[r²SCAN+SOC] MoW₄ [I4/m], neutral tungsten vacancy (V_W), 25-atom cell, W-rich (remark: doubtful: it includes the strain energy of another functional's geometry): defect formation energy = 3.6 eV
[DFT-r2SCAN] SnSi₃CGe₃ [Pmm2], neutral germanium vacancy (V_Ge) (next to 2 Si and 2 Sn), 32-atom cell, from the pure elements: defect formation energy = 0.5 eV
[rev-vdW-DF2] GaInS₂ [P6₃mc], neutral gallium antisite on the indium site (Ga_In), 32-atom cell, from the pure elements: defect formation energy = -0.4 eV
[DFT (LDA)] W₂S₂SeTe [P3m1], neutral sulfur vacancy (V_S) (site 1 of 4), 36-atom cell, from the pure elements (remark: doubtful: it includes the strain energy of another functional's geometry): defect formation energy = 4.2 eV
[PET-OMat-S (machine-learned potential)] Pb₂SSe [P4/mmm], neutral selenium antisite on the sulfur site (Se_S), 32-atom cell, from the pure elements: defect formation energy = -0.1 eV
[DFT-r2SCAN] ZnCu₇ [Fm-3m], neutral copper vacancy (V_Cu) (next to 12 Cu), 32-atom cell, Cu-rich: defect formation energy = 1.1 eV
[DFT-PBEsol] Pd5CuSn2 [Pbam], neutral Pd vacancy (site 1 of 3), 32-atom cell, from the pure elements: defect formation energy = 1.3 eV
[DFT-PBEsol] Mo₃W₂Nb [Cmmm], neutral tungsten vacancy (V_W), 36-atom cell, from the pure elements: defect formation energy = 3.9 eV